Simulation summary

Task: estimate the GGA-PBEsol result for randomly distributed substitutional Pt on Cu sites in Al2Cu in I4/mcm (c = 11.9/100 per lattice site, or 36% relative to Cu sites only).
Answer: smallest nearest-neighbour separation between platinum atoms 2.57 Å, shortest Pt–Cu distance 2.38 Å, shortest Pt–Al distance 2.53 Å, smallest nearest-neighbour separation between copper atoms 2.29 Å, shortest Cu–Al distance 2.50 Å and smallest nearest-neighbour separation between aluminum atoms 2.68 Å